First-principles data

RhPdZnGa (P4mm); r2SCAN+D3(BJ)-ATM; resistivity times mean free path, ρλ (along c): 20.18 10⁻¹⁶ Ω m²
Ru₂Cu (R32), lattice parameters set to Ru₂Pt values; DFT (r2SCAN); resistivity times mean free path, ρλ (along c): 10.19 10⁻¹⁶ Ω m²